Computed values

With r²SCAN, we obtain for an O atom (bonded to 2 In, 1 Ga and 1 Zn; 3.08 Å from the defect) at an O vacancy (charge +2; the missing O was bonded to 2 In and 2 Zn; nearest metals Zn at 2.2 Å, In at 2.4 Å, In at 2.4 Å, Ga at 3.0 Å and Zn at 3.5 Å) in amorphous InGaZnO4 (remark: not checked against measurements; a learned potential made the glass; includes a lasting rearrangement of the glass; without the cell's charged background, about 0.2 eV higher per unit of positive charge; with the core hole its sign may differ) an O 1s binding energy shift without final-state effects, relative to the O average in the defect-free film of 0.35 eV and an initial-state chemical shift of the O 1s XPS binding energy from the same atom's defect-free value of 0.11 eV.

With rev-vdW-DF2//r2SCAN+rVV10, we obtain for the reaction O-H* + Mo(NtBu)2(NMe2)2 → O-Mo(NtBu)2(NMe2)* + HNMe2 (Mo(NtBu)2(NMe2)2 = bis(tert-butylimido)bis(dimethylamido)molybdenum) at a full inhibitor layer of (dimethylamino)trimethylsilane (bound by SiMe3(NMe2) + H* → SiC3H9* + C2H7N; 2.8 per nm²), less one molecule per cell, on amorphous SiO2 with 4.1 OH per nm² (1.45 nm² cell) (remark: not checked against measurements; one patch of a glass that a learned potential made; the slab has a lower form) a TS energy relative to separated reactants of -0.46 eV, an activation energy from the adsorbed state of 0.19 eV, a reaction energy from the separated reactants to the adsorbed products of -1.04 eV and a ΔE, separated reactants → separated products of -0.55 eV.